DFT results

ScAlGaN3 [#156] by PET-OMAD-S (machine-learned potential) → shear modulus (Hill average) 141.2 GPa, Young's modulus (Hill average) 350.4 GPa, elastic constant C11 453.8 GPa, elastic constant C12 130.7 GPa, elastic constant C13 91.61 GPa, elastic constant C33 490.2 GPa